Calculated properties

r²SCAN+rVV10 run on H-capped Ge(100)-(2×1) dimer surface, one H per dimer atom, after Cl substitution of 3.1 H per square nanometre, 1.28 nm² cell (remark: this method missed its lab check on level shifts) finished: vacuum-level shift ΔE_vac from the unmodified surface, with the slab-interior potential as reference = 1.05 eV
rev-vdW-DF2//r²SCAN+rVV10 run on a rearranged form of bare monoclinic ZrO2(001), after replacing 2.8 O per nm² by 2 Br each, 1.07 nm² cell (remark: a rebuilt layer, which a real surface needn't reach) finished: vacuum-level shift ΔE_vac from the unmodified surface, with the slab-interior potential as reference = 0.21 eV
RPBE//r²SCAN+rVV10 run on tetragonal SrTiO3(001) with TiO2 termination, initially bare, after uptake of 7.4 HF/nm², 1.21 nm² cell (remark: a rebuilt layer, which a real surface needn't reach) finished: vacuum-level shift ΔE_vac from the unmodified surface, with the slab-interior potential as reference = 0.05 eV